With PBEsol ΔSCF on r²SCAN geometries, we obtain for an oxygen divacancy (VO–VO) in monoclinic ZrO<sub>2</sub> (charge 0, on the O site with 4 Zr at 2.15 to 2.27 Å, atom: Zr with 5 O at 2.04 to 2.22 Å, 2.2 Å from the defect) (remark: such values missed their lab check, which had only other elements) a core-level Zr 3d binding-energy shift (relative to the perfect crystal) of -1.22 eV.